Calculated properties

Calculations on the reaction Si-H* + aniline → Si-NHPh* + H2 on (OH + H)/Si(100)-(2×1) (1 OH and 1 H per dimer, all OH on the same side of the row) (1.18 nm² surface unit cell) with r2SCAN+rVV10 (remark: not checked against measurements) yield an energy change of reaction from isolated reactants to adsorbed products of -0.39 eV, an overall reaction energy, separated reactants to separated products of -0.31 eV, an annealed-surface reaction energy, separated reactants to separated products of -0.50 eV and an energy cost of desorbing the volatile by-product of 0.08 eV.

With r2SCAN+rVV10//rev-vdW-DF2, we obtain for the reaction CH2NHC* → CHNHC* + H* on Ni(111) (remark: not checked against measurements) a surface reaction energy ΔE, each adsorbate in its own cell of 0.16 eV.

Calculations on the reaction Al(C2H5)2(Cp)* → Al(C2H5)(Cp)* + C2H5* on Al/Ir-terminated IrAl(110) with RPBE//rev-vdW-DF2 (remark: this method puts whole depositions too far uphill) yield a surface reaction energy ΔE, each adsorbate in its own cell of -0.49 eV.

Calculations on the formation of MoO* and (CH₃)₃CN* from MoO((CH₃)₃CN)* on the (321)-oriented Mo surface with rev-vdW-DF2 (remark: this method puts whole depositions too far uphill) yield a surface reaction energy ΔE, each adsorbate in its own cell of 0.03 eV.

With optB88-vdW//r2SCAN+rVV10, we obtain for the reaction Mo(C6H6)* + H2 → MoH(C6H6·H)* on amorphous Si3N4 with 4.3 NH2 and 4.3 NH per nm², carrying the product of Mo(C6H6)2 → Mo(C6H6)* + C6H6 (1.16 nm² surface unit cell) (remark: not checked against measurements; its edge-sharing tetrahedra may be unusually reactive; its electronic state is in doubt; one patch of a glass that a learned potential made; the precursor's own reaction is doubtful; the slab has a lower form) a ΔE, separated reactants → adsorbed products, annealed surface of 0.38 eV.

With optB88-vdW//rev-vdW-DF2, we obtain for the reaction CNH2* → NH2* + C* on Ru(0001) (remark: not checked against measurements) a surface reaction energy ΔE, each adsorbate in its own cell of -0.12 eV.

Calculations on the reaction Al-N + HBr → Al-Br + H-N of one molecule with one Al-N bond in glassy AlN (attack on the Al of one AlN4 unit, at a 1.84 Å bond selected for a low-lying TS and product, leaving N shared by 3 Al at 104° and 120° to that bond) with r2SCAN on r2SCAN+rVV10 geometries (remark: the same calculation in r2SCAN+rVV10 missed its lab check on reaction energies; a learned potential made the glass; other bonds change too; the search is unsure in glasses with a metal; the molecule falls apart with no barrier; the attacked bond doesn't fully break) yield an energy of the product minus that of the free molecule plus the empty glass of -0.39 eV.

Calculations on the dissociation step *Ir(CO)₃ → *Ir(CO)₂ + *CO on the (111) facet of Ir with r2SCAN+rVV10//rev-vdW-DF2 (remark: this method puts whole depositions too far uphill) yield a surface reaction energy ΔE, each adsorbate in its own cell of -0.33 eV.

With rev-vdW-DF2//r2SCAN+rVV10, we obtain for the reaction [C6H6N]* + Zr(NMe2)4 → NMe2* + [C6H6N]Zr(NMe2)3* (Zr(NMe2)4 = tetrakis(dimethylamido)zirconium) at a full inhibitor layer of aniline (bound by aniline → C6H6N* + ½ H2; 4.5 per nm²), less one molecule per cell, on clean (100)-oriented TiN surface (1.78 nm² surface unit cell) (remark: not checked against measurements; a product has no bond to the surface, and might desorb; other bonds change too) an energy change of reaction from isolated reactants to adsorbed products of 0.24 eV.

With RPBE//rev-vdW-DF2, we obtain for the elementary step HF* → F* + H* over the silicon-terminated (101̄1) facet of hexagonal MoSi₂ (remark: not checked against measurements) a surface reaction energy ΔE, each adsorbate in its own cell of -1.22 eV.

Calculations on the reaction cyclo[CH(SiCl2)CHCHCHCH]* → cyclo[CH(SiCl)CHCHCHCH]* + Cl* on Ni/Si-terminated NiSi(010) (axes b < a < c) with r2SCAN+rVV10//rev-vdW-DF2 (remark: not checked against measurements) yield a surface reaction energy ΔE, each adsorbate in its own cell of -0.34 eV.

Calculations on the surface reaction Al(CH₃CH(CH₂)CH₃)2Cl(ads) → Al(CH₃CH(CH₂)CH₃)Cl(ads) + CH₃CH(CH₂)CH₃(ads) on RuAl(100) with Al termination with RPBE//rev-vdW-DF2 (remark: this method puts whole depositions too far uphill) yield a surface reaction energy ΔE, each adsorbate in its own cell of 0.00 eV.

With RPBE//rev-vdW-DF2, we obtain for CHNH₂(ads) → CNH₂(ads) + H(ads) on the W(110) surface (remark: not checked against measurements) a surface reaction energy ΔE, each adsorbate in its own cell of -0.60 eV.

With r2SCAN+rVV10, we obtain for the reaction O-H* + O-ZrCl3* → (O)2ZrCl2* + HCl (later ligand exchange; following O-H* + ZrCl4 → O-ZrCl3* + HCl; the grafted Zr is bonded to one O and two OH of the surface) on hydroxylated α-Al₂O₃(0001) surface (15.3 bridging OH nm⁻²) (surface cell area 1.37 nm²) (remark: not checked against measurements) an overall reaction energy to separated products, best site found of 1.75 eV.

Calculations on Mo(CO)5(a) → Mo(CO)4(a) + CO(a) at the Si-terminated Mo3Si(110) surface with rev-vdW-DF2 (remark: this method puts whole depositions too far uphill; a bond is so stretched that an adsorbate may be little more than its pieces) yield a surface reaction energy ΔE, each adsorbate in its own cell of -0.89 eV.

Calculations on the SiCl₂F* → SiClF* + Cl* step on the Ni-terminated δ-Ni₂Si(100) slab (axes b < a < c) with optB88-vdW//rev-vdW-DF2 (remark: not checked against measurements) yield a surface reaction energy ΔE, each adsorbate in its own cell of -0.02 eV.